{"formula": "Sn5GeSe6", "sg": "C2/m", "xc": "r²SCAN+rVV10", "volume [Å³/atom]": 26.0}